DFT results

Crystal  Symmetry  System  Method  Atomic volume [Å3/atom]
Ag₃La₄Pd  Pmm2  +0.75% biaxial strain parallel to (001)  DFT (r2SCAN)  28.1